1. Ba/BeTe(110) interface: DFT (r2SCAN) interfacial energy -2.77 J m-2
2. TiSi2(010) (Fddd) with an Os(0001) overlayer, coincidence cell 3: r2SCAN+rVV10 work of separation 4.98 J m-2, minimum atom–atom distance between film and substrate 2.35 Å, ΔΦ (film relative to the substrate) 0.807 eV
3. AlN(10-10) with a V2AlC(10-10) overlayer: r2SCAN+rVV10 (remark: this method failed a lab check: work of separation) work of separation 1.79 J m-2
4. In3Hf4O12 [R3]: DFT (PBEsol) total magnetic moment per atom 0.00 μB/atom
5. TiO2(110) (P42/mnm) with a Ti5Si4(100) overlayer: r2SCAN+rVV10 (remark: this method failed a lab check: work of separation) work of separation 2.31 J m-2
6. Mo(110) contact on SrTiO3(110): r2SCAN+rVV10 with HSE06 band edges (remark: this method failed a lab check: a barrier's change between two metals on one substrate) barrier height ΦBn 0.141 eV, barrier height ΦBp 3.19 eV
7. P4/mbm Mo3B2(201) on Fm-3m MgO(100): r2SCAN+rVV10 minimum atom–atom distance between film and substrate 2.37 Å, interface dipole Δ 1.75 eV
8. Im-3m Fe(110) on P-3m1 MgO2H2(0001), fit 2: r2SCAN+rVV10 with HSE06 band edges (remark: this method failed a lab check: a barrier's change between two metals on one substrate) barrier height ΦBn 4.71 eV, barrier height ΦBp 1.83 eV
9. SrCdPF [P4/nmm]: an estimate of the branch point (r2SCAN+rVV10) EBP − E_VBM 0.02 eV
10. interface between Ir(001) and ThO2(110): r2SCAN+rVV10 (remark: this method failed a lab check: a work of adhesion's change between two substrates) work of separation 1.66 J m-2, interfacial work of adhesion (bounded above by 2γ of the metal) 1.66 J m-2, Young contact angle θY 122 °
11. ZrB12(100) contact on AlN(11-20): r2SCAN+rVV10 with HSE06 band edges (remark: this method failed a lab check: a barrier's change between two metals on one substrate) barrier height ΦBn 2.73 eV, barrier height ΦBp 2.92 eV
12. YNi2Si2 [Pbcm]: DFT (r2SCAN) total magnetic moment per atom 0.00 μB/atom
13. TiSe(10-10) with a Pd(111) overlayer: r2SCAN+rVV10 work of separation 2.68 J m-2, minimum atom–atom distance between film and substrate 2.36 Å, ΔΦ (film relative to the substrate) 1.32 eV
14. GaSb/InAlAs (87.5% In), (001) orientation, at the in-plane lattice constant of In0.875Al0.125As: HSE06 with spin–orbit coupling ΔEc (second layer relative to the first layer) -0.806 eV, ΔEv (first layer relative to the second layer) 0.718 eV, calculated Eg(first layer) 0.655 eV, calculated Eg(second layer) 0.567 eV
15. Fm-3m LiBr(100) on P-43m Cu3NbS4(100): r2SCAN+rVV10 minimum atom–atom distance between film and substrate 2.45 Å
16. argutite (germanium dioxide), partner: Ag(001): r2SCAN+rVV10 work of adhesion to Ag(001) (r2SCAN+rVV10) 0.73 J m-2, r2SCAN+rVV10 wetting ratio with Ag(001) 0.29, Ag(001) interface energy σ_int from r2SCAN+rVV10 2.01 J m-2
17. NaY13Mg4Zr2Os2Rh18 [P4/mmm]: DFT (r2SCAN) atomic volume 18.6 Å^3/atom
18. BaZrO3(100) with a SrF2(111) overlayer, coincidence cell 3: r2SCAN+rVV10 work of separation 0.699 J m-2, minimum atom–atom distance between film and substrate 2.21 Å, interface dipole Δ -0.239 eV
19. tetragonal PbTiO3(100) with an AgCl(110) overlayer: r2SCAN+rVV10 work of separation 0.916 J m-2, minimum atom–atom distance between film and substrate 2.45 Å, interface dipole Δ 0.619 eV
20. InTaO4(010) covered by Fe2O3(10-11): r2SCAN+rVV10 with HSE06 band edges ΔEv (film relative to the substrate) 1.06 eV, ΔEc (film relative to the substrate) -0.861 eV
21. zinc blende gallium phosphide [F-43m]: DFT (r2SCAN) total magnetic moment per atom 0.00 μB/atom
22. Eu on CdSe(10-10): DFT (r2SCAN) interfacial energy -3.88 J m-2
23. InGaAs (37.5% In)/AlAs, (001) orientation, at the in-plane lattice constant of In0.25Al0.75As: HSE06 with spin–orbit coupling ΔEc (second layer relative to the first layer) 0.512 eV, ΔEv (first layer relative to the second layer) 0.548 eV, calculated Eg(first layer) 0.764 eV, calculated Eg(second layer) 1.82 eV
24. GaSb(110) with a Xe(110) overlayer: r2SCAN+rVV10 work of separation 0.191 J m-2, minimum atom–atom distance between film and substrate 3.73 Å, interface dipole Δ -0.368 eV
25. 1L-WSSe/1L-WS2: HSE06 with r2SCAN's spin-orbit shift calculated Eg(bottom layer) 2.04 eV, calculated Eg(top layer) 1.90 eV
26. amorphous HfO2 covered by CaIr: DFT (r2SCAN) (remark: a learned potential made the glass) separated-electrode WF 2.78 eV, ideal work of separation with unrelaxed surfaces 2.85 J m-2
27. NaF(100) with a LiPb(11-20) overlayer, coincidence cell 2: r2SCAN+rVV10 minimum atom–atom distance between film and substrate 1.90 Å, interface dipole Δ 2.23 eV
28. tetragonal ZrO2(100) with an IrO2(100) overlayer: r2SCAN+rVV10 minimum atom–atom distance between film and substrate 1.93 Å, interface dipole Δ 2.03 eV
29. corundum-type titanium(III) oxide: DFT (r2SCAN) incompressibility 231 GPa; vs measured: bulk modulus 207.29 GPa (α-Al2O3 type, 300 K, adiabatic, Hill average of single-crystal constants, ultrasonic pulse)
30. Pm-3m RbMnF3(100) on F-43m InP(100): r2SCAN+rVV10 work of separation 0.805 J m-2, minimum atom–atom distance between film and substrate 2.20 Å, interface dipole Δ 0.250 eV
31. MoO3(100) with a La2Hf2O7(110) overlayer: r2SCAN+rVV10 work of separation 0.304 J m-2, minimum atom–atom distance between film and substrate 2.35 Å, interface dipole Δ -0.868 eV
32. TiSi2(021) (Cmcm) with a TiN(100) overlayer: r2SCAN+rVV10 work of separation 1.50 J m-2, minimum atom–atom distance between film and substrate 1.87 Å, ΔΦ (film relative to the substrate) -2.01 eV